{"formula": "Rb3Y3NbS8", "sg": "R-3m", "xc": "r2SCAN+rVV10 shifted to the HSE06 gap", "calculated absorption onset energy minus bandgap [eV]": 0.16, "optical absorption edge at 10 μm⁻¹ (direct transitions only) [eV]": 1.50, "direct absorption coefficient at 589 nm [per μm]": 0.15, "η_max of an ideal 0.5 μm thick solar cell (direct transitions only) [%]": 18.5}
{"formula": "vanadium oxydibromide (VOBr2)", "sg": "#71", "xc": "r2SCAN+U+rVV10 shifted to the HSE06 gap", "calculated absorption onset energy minus bandgap [eV]": 0.02, "optical absorption edge at 10 μm⁻¹ (direct transitions only) [eV]": 1.63, "direct absorption coefficient at 589 nm [per μm]": 23, "η_max of an ideal 0.5 μm thick solar cell (direct transitions only) [%]": 31.7}
{"formula": "C14H13N3O4S2", "sg": "P-1", "xc": "r2SCAN+rVV10 shifted to the HSE06 gap", "calculated absorption onset energy minus bandgap [eV]": 0.12, "optical absorption edge at 10 μm⁻¹ (direct transitions only) [eV]": 2.95, "direct absorption coefficient at 589 nm [per μm]": 0.00, "η_max of an ideal 0.5 μm thick solar cell (direct transitions only) [%]": 4.6}
{"formula": "Ba2PdTeO6", "sg": "#12", "xc": "r2SCAN shifted to the HSE06 gap", "calculated absorption onset energy minus bandgap [eV]": 0.20, "optical absorption edge at 10 μm⁻¹ (direct transitions only) [eV]": 3.68, "direct absorption coefficient at 589 nm [per μm]": 0.00, "η_max of an ideal 0.5 μm thick solar cell (direct transitions only) [%]": 9.2}